Simulation summary

formula; symmetry; theory; remark; result
tetragonal magnesium mercury tin phosphide MgHgSn2P4; I-4; DD-r2SCANH with spin-orbit coupling; -; excess of the least direct gap over the band gap by DD-r2SCANH 0.00 eV
cubic barium titanium molybdenum oxide Ba2TiMoO6; Fm-3m; r2SCAN; -; "ratio of the second-greatest to the greatest of the three principal plasma energies 1; share of sunlight that a flat surface absorbs 67 %; transmittance of daylight through a film 200 nm thick 27 %; plasmonic quality −ε1/ε2 at 555 nm 0.00; reflectance at 555 nm 6 %"
hexagonal Ba3MgTe2S3; P-62m; r2SCAN+rVV10; -; magnetic moment 0.00 μB per atom
orthorhombic platinum titanium oxide Pt2TiO6; Pnn2; r2SCAN; -; formation energy -1.51 eV per atom
rhombohedral GaGe8As; R3m; HSE06; -; calculated least direct gap 0.74 eV
monoclinic Ho3O3(AsO4); C2/m; r2SCAN; 4f moments left out; magnetic moment 0.00 μB per atom
monoclinic potassium bismuth oxide KBiO2; C2/c; r2SCAN; -; calculated band gap 2.15 eV
trigonal CaSc4Se4I2; P-3m1; r2SCAN+rVV10; -; "density 4.89 g/cm³; energy above competing phases 60 meV/atom; cohesive energy 4.78 eV/atom; states at Fermi level 0.38 per eV per atom"